First-principles data

HSE run on MgO (magnesium monoxide), substitutional nickel impurity at the magnesium site (Ni_Mg), charge -1, spin 1/2, about D2h symmetry, nucleus: Ni with 6 O at 2.15 to 2.26 Å, part of the defect and with the most spin (remark: transition-metal guests' couplings missed their lab check; the orbital term is left out, and may be large) finished: ⁶¹Ni anisotropic hyperfine interaction constant b (A_∥ = a + 2b) = -93.6 MHz